First-principles data

clean p(2×2) Si(100) with tilted (buckled) surface dimers and adsorbed SOCl2 (non-dissociative adsorption, θ = 0.85 nm⁻²) was studied in r2SCAN+rVV10 (remark: at best metastable, as a reacted form is lower in r2SCAN+rVV10; a bond of the surface opens), where its vacuum level shift upon adsorption equals -0.06 eV.